Calculated properties

| compound | case | functional | remark | net growth per cycle (GPC) of Pt at 100 °C [atoms/nm²] |
|---|---|---|---|---|
| thermal atomic layer deposition of Pt on Pt(111) using Pt(CH$_3$)$_2$(cod) followed by CH$_3$CH$_2$I and then H$_2$ | doses: 10 Pa for 2 s then 100 Pa for 10 s then 100 Pa for 10 s, with 5 s purges, cod: 1,5-cyclooctadiene | a mean-field microkinetic model on r²SCAN+rVV10//rev-vdW-DF2 (worse than guessing on published processes) | this model missed its lab check; the precursor already loosens a ligand as it lands; the model has no sink for the precursor's carbon, so any that stays limits growth; no growth of Pt; that may be false, as this functional puts deposition too far uphill | 0.00 |